Computed values

At the r2SCAN level, C2GeZr3 (space group #194) shows a computed electronic band gap of 0.00 eV.
At the r2SCAN level, Y2Mo3O12 (space group C2/c) shows a shear modulus G of 34 GPa and a Young's modulus of 90 GPa.
According to the study of doping limits (r2SCAN, against HSE06's band edges), La2O4 (space group #12) has a p-type doping limit relative to the valence band maximum of 0.51 eV and an n-type doping limit below the conduction band minimum of 2.99 eV.
At the HSE06 level, DyKS2 (space group #166) (remark: 4f levels left out) shows a computed electronic band gap of 3.27 eV.
At the r2SCAN+rVV10 level, monosodium phosphoramidate (space group #148) shows a volume of 9.6 Å3/atom.
At the HSE06 with spin-orbit coupling where it matters, at 300 K level, AlSbTe2Zn2 (space group #9) (carriers: holes) shows a HSE06 density-of-states hole mass mdh of 0.62 m0.
At the r2SCAN level, AuIr3Sn4 (space group #14) shows a mass density of 12.89 g/cm^3, an energy above the convex hull of competing phases of 6 meV per atom, an energy of cohesion of 4.96 eV per atom and an electronic DOS g(EF) of 0.35 per eV per atom.
According to HSE06 with spin-orbit coupling where it matters, averaged at 300 K, over all directions, As2Ca2Mg3P2Zn (space group #6) (carriers: holes) has a HSE06 mean hole effective mass mh* of 0.58 m0.
According to r2SCAN+rVV10, the AgAl2CdLiS5 (010) surface (space group #21) has a surface energy of 0.57 J/m^2.
At the r2SCAN+rVV10 level, C3H3N3S3 (space group P-1) shows an E_form of -0.05 eV per atom.
At the r2SCAN+rVV10 level, the BiIn2Sn (100) surface (space group #99) shows a WF of 4.05 eV.
At the r2SCAN+U level, Cu6GdLa17O36 (space group #8) (remark: the magnetic order is undecided) shows a total magnetic moment per atom of 0.12 μB per atom.
At the r2SCAN+rVV10 level, NbTe4W (space group #31) shows a total magnetic moment per atom of 0.00 μB per atom.
According to HSEsol, AgNb3O10Pb2 (space group #8) has a total magnetic moment per atom of 0.00 μB per atom.
According to RPBE, the CeNi4Si (110) surface (space group #65) (remark: on the CeNi side of (110), nearest to Ni) has a ΔE‡(N2* dissociation, RPBE) of 0.74 eV and a RPBE dissociative adsorption energy of N2 (adjacent fragments) of -1.57 eV.
At the r2SCAN (on a learned potential's structures, which DFT didn't relax again where its forces were small, with any size correction from that potential's own relaxations) level, PrAcAl2O6 (space group R32) (ion: H, by: interstitial, directions: 3) (remark: here with no correction for the supercell's size) shows a migration energy Em for 3D diffusion of H_i of 0.28 eV.